First-principles data

1. coesite (SiO2) (C2/c), +2% biaxial strain in the (100) plane: DFT (r2SCAN) distance from silicon to the furthest atom in its first coordination sphere 1.630 Å, (100) out-of-plane strain -0.983 %
2. orthorhombic beryllium silicon nitride: hybrid DFT (HSE06) distance from silicon to the furthest atom in its first coordination sphere 1.747 Å
3. VNiSi (vanadium nickel silicide) (No. 62): DFT (r2SCAN) distance from silicon to the furthest atom in its first coordination sphere 2.548 Å
4. PbSi6CGe6 (No. 8), ε_biax = -0.5% in the (001) plane: DFT (r2SCAN) distance from silicon to the furthest atom in its first coordination sphere 2.441 Å, (001) out-of-plane strain 0.213 %
5. VW2Si6 (Immm), at 16 GPa: DFT (r2SCAN) distance from silicon to the furthest atom in its first coordination sphere 2.621 Å, volumetric strain -6.224 %
6. SnGeCSi5 (P222): DFT (r2SCAN) distance from silicon to the furthest atom in its first coordination sphere 2.365 Å
7. In4SiO8 (No. 12), under 16 GPa: DFT (r2SCAN) distance from silicon to the furthest atom in its first coordination sphere 1.657 Å, volumetric strain -12.86 %
8. magnesium metasilicate (MgSiO3) (No. 14), ε_biax = +1% in the (100) plane: DFT (r2SCAN) distance from silicon to the furthest atom in its first coordination sphere 1.680 Å, (100) out-of-plane strain -0.509 %
9. ordered SrMn2Si1.5Ge0.5 (No. 38), under 6 GPa: DFT (PBEsol) distance from silicon to the furthest atom in its first coordination sphere 2.329 Å, volumetric strain -6.121 %
10. CuAg3Si2Se6 (No. 1): DFT (PBEsol) distance from silicon to the furthest atom in its first coordination sphere 2.466 Å
11. NbPdSi (niobium palladium silicide) (No. 62), uniaxial strain ε = -1% along [100]: DFT (r2SCAN) distance from silicon to the furthest atom in its first coordination sphere 2.758 Å, average transverse strain 0.330 %
12. BaAg2SiSe2Te2 (No. 42), uniaxial strain ε = +1% along [001]: hybrid DFT (HSE06) distance from silicon to the furthest atom in its first coordination sphere 2.512 Å, average transverse strain -0.277 %
13. PbSiGe2 (No. 38), uniaxial strain ε = +0.8% along [100]: DFT (r2SCAN) distance from silicon to the furthest atom in its first coordination sphere 2.694 Å, average transverse strain -0.192 %
14. ordered Sn0.5Ge0.5Si2C2 (No. 8), under 6 GPa: DFT (r2SCAN) distance from silicon to the furthest atom in its first coordination sphere 1.928 Å, volumetric strain -3.343 %
15. TaTi3C2Si2 (Pmm2), at 9 GPa: DFT (r2SCAN) distance from silicon to the furthest atom in its first coordination sphere 3.040 Å, volumetric strain -4.858 %
16. GeSiC (No. 46), under 6 GPa: DFT (r2SCAN) distance from silicon to the furthest atom in its first coordination sphere 1.901 Å, volumetric strain -5.040 %